Calculated properties

With r²SCAN molecular dynamics, we obtain for the recoil ejection of O from the surface of rearranged form of fluorinated wurtzite ZnO(10-10), with F (single trajectory, O bonded to 3 Zn atoms of the slab and 1.73 Å lower than the highest atom, given 7.284 eV of kinetic energy along the outward normal, 1.34 nm² supercell, T = 0 K) a kinetic energy of the O along the normal (at 5.88 fs) of 6.25 eV, a kinetic energy of the O along the normal (at 12.64 fs) of 3.93 eV, a kinetic energy of the O along the normal (at 20.09 fs) of 2.00 eV, a kinetic energy of the O along the normal (at 32.65 fs) of 1.11 eV, a kinetic energy of the O along the normal (at 49 fs) of 0.63 eV and a kinetic energy of the O along the normal (at 70 fs) of 0.41 eV.
With r²SCAN molecular dynamics, we obtain for the recoil ejection of O from the surface of bare TiN(100) + 11.2 O/nm² (outermost surface O, 2-fold coordinated to Ti, one run after a 10.04 eV kick straight out along the normal, lateral cell area 0.71 nm², 0 K) a kinetic energy of the O along the normal (at 67.96 fs) of 0.64 eV.
Calculations on the recoil ejection of O from the surface of reconstructed bare monoclinic HfO2(001) (single trajectory, O bonded to 3 Hf atoms of the slab and 1.59 Å lower than the highest atom, given 12.32 eV of kinetic energy along the outward normal, 1.06 nm² supercell, T = 0 K) with r²SCAN molecular dynamics yield a kinetic energy of the O along the normal (at 42.37 fs) of 2.01 eV, a kinetic energy of the O along the normal (at 53.25 fs) of 1.38 eV, a kinetic energy of the O along the normal (at 67.79 fs) of 0.95 eV and a kinetic energy of the O along the normal (at 83.99 fs) of 0.72 eV.
Calculations on the recoil ejection of O from the surface of β-Ga2O3(010), bare and reconstructed (single trajectory, O bonded to 3 Ga atoms of the slab and 1.53 Å lower than the highest atom, given 8.658 eV of kinetic energy along the outward normal, 1.37 nm² supercell, T = 0 K) with r²SCAN molecular dynamics yield a kinetic energy of the O along the normal (at 5.49 fs) of 6.40 eV, a kinetic energy of the O along the normal (at 12.27 fs) of 3.04 eV, a kinetic energy of the O along the normal (at 21.73 fs) of 1.47 eV, a kinetic energy of the O along the normal (at 36.92 fs) of 0.76 eV, a kinetic energy of the O along the normal (at 56.79 fs) of 0.48 eV and a kinetic energy of the O along the normal (at 77.79 fs) of 0.31 eV.